BaFe3Ga3 in P21/m; GGA-PBEsol; bulk modulus: 70 GPa
ordered AgIn0.5Al0.5O2 in P-3m1, trigonal; r²SCAN; bulk modulus: 145 GPa
Co3 Pt1 in Amm2, orthorhombic; r²SCAN; bulk modulus: 229 GPa
Ag1 Al1 Hg2 O4 in P2/c, monoclinic; GGA-PBEsol; bulk modulus: 52 GPa